PBE gives the (001) surface of tetragonal CsRh₂SbAs (#107) (another cut) a specific surface energy of 0.34 J/m2.

PBE gives the (211) surface of CsCl-type HfOs a specific surface energy of 2.78 J/m2.

r2SCAN+rVV10 predicts that the (011̄2) surface of delafossite AgCoO₂ (#166) (no spin) has a specific surface energy of 1.50 J/m2.

r2SCAN+rVV10 gives the (100) surface of B2 TlBr (remark: may be polar) a specific surface energy of 0.97 J/m2.

PBE gives the (001) surface of tetragonal Cs-Rh-Pb compound CsRh₂Pb₆ (#127) a specific surface energy of 0.18 J/m2.

r2SCAN+rVV10 gives the (100) surface of tetragonal cesium calcium iodide Cs₂CaI₄ (#139) a specific surface energy of 0.18 J/m2.

r2SCAN+rVV10 gives the (112̄2) surface of ε-TaN (#189) a specific surface energy of 3.07 J/m2.

r2SCAN+rVV10 gives the (111) surface of half-Heusler LiCdAs (remark: may be polar) a specific surface energy of 0.68 J/m2.

r2SCAN+rVV10 predicts that the (010) surface of NiSb2 (Pnnm) (no spin) has a specific surface energy of 1.07 J/m2.

r2SCAN+rVV10 gives the (0001) surface of trigonal potassium hafnium nitride KHf₂N₃ (#164) (another cut) (remark: may be polar) a specific surface energy of 2.28 J/m2.

PBE gives the (001) surface of tetragonal rubidium rhodium arsenide RbRh₂As₂ (#139) (another cut) a specific surface energy of 0.42 J/m2.

r2SCAN+rVV10 predicts that the (111̄) surface of monoclinic CdTeO₄ (#14) has a specific surface energy of 1.28 J/m2.

PBE predicts that the (101) surface of LaAg2Si2 (I4/mmm) has a specific surface energy of 1.17 J/m2.

r2SCAN+rVV10 gives the (001) surface of orthorhombic cobalt iridium chloride CoIrCl₆ (#22) (another cut, no spin) (remark: may be polar) a specific surface energy of 0.49 J/m2.

r2SCAN gives the (010) surface of orthorhombic K₇AgSc₈Cl₁₆F₁₆ (#42) a specific surface energy of 0.42 J/m2.

r2SCAN predicts that the (110) surface of orthorhombic Ba-Ni-Ga compound BaNi₂Ga₃ (#63) (no spin) has a specific surface energy of 0.83 J/m2.